Computed values

With DFT-r2SCAN, we obtain for an O atom (bonded to 3 In; 3.75 Å from the defect) at an O vacancy holding one H (charge -1; as H on metal; the missing O was bonded to 2 In and 2 Zn; nearest metals Zn at 1.9 Å, In at 1.9 Å, Zn at 2.4 Å, In at 2.6 Å and Zn at 3.0 Å) in amorphous indium zinc oxide with an atomic In:Zn ratio of 1:2 (remark: not checked against measurements; a learned potential made the glass; it may ionize in a larger cell; metals trap two of the electrons, and in HSE06 such forms are almost never as stable as charge +1; without the cell's charged background, about 0.2 eV higher per unit of positive charge; with the core hole its sign may differ) an initial-state O 1s core-level shift (CLS) from the mean O binding energy in the defect-free film of -0.53 eV and a ΔEB(O 1s, initial state) with respect to the same site in the defect-free cell of -0.05 eV. Calculations on a shorted capacitor of polar (Pca21) Hf0.5Zr0.5O2 (001) between Mo(001) electrodes (8 cation planes thick, ordered alloy, bcc Mo strained to fit the film, abrupt single-domain model, polarization counted from cubic fluorite) with PBEsol with a finer k-mesh on r²SCAN+rVV10 geometries (remark: the same calculation in r2SCAN+rVV10 missed its lab check; the electrode is strained by up to 5.6%; includes any change in the interface's bonding) yield a ΔφBn on switching P from pointing toward the electrode to pointing away from it of -0.41 eV. Calculations on an O atom (neighbours Zn at 1.95 Å (which has 4 O), Zn at 1.96 Å (4 O), Zn at 2.01 Å (4 O), Zn at 2.11 Å (4 O); 2.0 Å from the defect) at an O vacancy (charge +2; the missing O was bonded to 1 Ga and 3 Zn; nearest metals Zn at 2.0 Å, Zn at 2.1 Å, Zn at 2.1 Å, Ga at 2.5 Å and Zn at 3.2 Å) in a-InGaZnO (In:Ga:Zn = 1:3:6) with HSE06 on r²SCAN geometries (remark: such values missed their lab check; a learned potential made the glass) yield a ¹⁷O C_Q of 1.80 MHz and a quadrupolar asymmetry parameter ηQ of 0.41. Calculations on palladium in an interstitial position (Pd(i)) in ZrB2 (space group P6/mmm, no. 191) with DFT-r2SCAN (remark: not checked against measurements; may not be converged with the cell's size; it pushes an atom of B off its site) yield a solution energy of Pd relative to bulk Pd of 7.55 eV. Calculations on titanium in an interstitial position (Ti(i)) in bromellite (BeO) with DD-RSH-CAM (remark: a lower state may be missing; less sure for a partly filled d or f shell; the host's gap may be too wide; this method missed its lab check) yield a (-4/-3) defect level above the top of the valence band of 10.35 eV and a (-4/-3) defect level below the bottom of the conduction band of 1.31 eV. With HSE06 on r²SCAN geometries, we obtain for an O atom (bonded to 1 Ga and 2 Zn; 2.76 Å from the defect) at an O vacancy holding two H (charge +2; as one H on metal and a hydroxyl; the missing O was bonded to 2 Ga and 2 Zn; nearest metals Ga at 1.7 Å, Ga at 2.3 Å, Zn at 2.4 Å, Zn at 2.5 Å and Ga at 3.5 Å) in amorphous Ga-Zn oxide (Ga:Zn = 2:1) (remark: such values missed their lab check; a learned potential made the glass) a ¹⁷O C_Q of -4.74 MHz. With rev-vdW-DF2, we obtain for the reaction MoO(CH2CHCH2)* → MoO* + CH2CHCH2* on Mo(111) (remark: this method puts whole depositions too far uphill) an energy change of the surface reaction, each species adsorbed on its own of 0.24 eV. Calculations on SiH3CH3 adsorbed on Si-terminated IrSi(011) (axes b < a < c) precovered with 2.5 CH2CHCH2 per nm² (periodic surface cell of 1.57 square nanometres) with RPBE//rev-vdW-DF2 (remark: the same calculation in rev-vdW-DF2 missed its lab check on clean surfaces; it may split as it lands) yield a ΔE_ads relative to the clean surface (positive = weaker adsorption) of 0.04 eV. Calculations on the dissociation of adsorbed SiHI into adsorbed SiI and H on the Si/Ti-terminated Ti5Si3(0001) surface with rev-vdW-DF2 (remark: the program warned about an electronic state) yield a r(Si···H) of the scissile bond in the transition structure of 2.91 Å, a ν_imag of the transition state (magnitude, slab frozen) of 369 cm-1, a net Bader charge on the adsorbate in the activated complex of -1.44 e and a zero-point energy correction to the forward activation energy of -0.05 eV. With DFT-r2SCAN, we obtain for the tungsten–silicon complex (W(Hf)–Si(Hf)) in monoclinic HfO2 (spin magnetic moments of 1 and 0 μB in charge states +3 and +2, respectively) (remark: the same atoms are lower as another defect; one charge would lose its carrier to a band; such values missed their lab check) an effective vibrational quantum ħΩ at charge +3 along the generalized coordinate Q between charge states +3 and +2 of 24 meV, a Franck–Condon shift dFC in charge state +2, from the geometry of charge state +3 of 1.19 eV, a Huang–Rhys factor on the q = +2 potential energy surface, starting from the q = +3 structure of 34, an effective vibrational quantum ħΩ at charge +2 along the generalized coordinate Q between charge states +3 and +2 of 30 meV and an emission FWHM at 0 K for electron capture in charge state +3 of 0.55 eV. Calculations on an O atom (neighbours Zn at 1.95 Å (which has 4 O), Zn at 1.99 Å (5 O), Zn at 2.13 Å (4 O), In at 2.14 Å (3 O); 3.32 Å from the defect) at an O vacancy with one H 4.2 Å away (charge 0; as H on metal; the missing O was bonded to 1 In and 2 Ga; the metals nearest to the vacant site are In at 1.9 Å, Zn at 2.0 Å, In at 2.4 Å, In at 2.5 Å and Ga at 3.4 Å) in a-InGaZnO (In:Ga:Zn = 4:1:1) with HSE06 on r²SCAN geometries (remark: a learned potential made the glass; the structure isn't a minimum in HSE06; this form is never the stable one in HSE06) yield a s-orbital spin population in the atom's PAW sphere of 0.004 electrons and a p-projected spin density integrated over the atomic PAW sphere of 0.056 electrons. With DFT-r2SCAN, we obtain for W replacing Hf near the interface of an amorphous HfO2 layer on amorphous SiO2 (a-HfO2 side, 0.3 Å from interface 2, site with 7 O nearest neighbors) (remark: one site in one model; one charge is only metastable; the glass itself may hold the carrier; includes a wider rearrangement of the stack; not converged with the cell's size; the same calculation in HSE06 missed its lab check) a Fermi level above the amorphous HfO2 VBM at which charge states -3 and -4 have equal formation energy of 4.69 eV.